Crystal & Method & Remark & Hopping diffusion barrier in the easiest direction [eV] \\
\hline
lone Ru adatom on the Ga-alloyed Cu(111) surface, with Ga in 25% of top-layer sites & r2SCAN+rVV10 & not checked against measurements; the added element's arrangement is assumed & 0.117 \\
a single In adatom on Mo(110) & r2SCAN+rVV10 & this method missed its lab check on barriers & 0.287 \\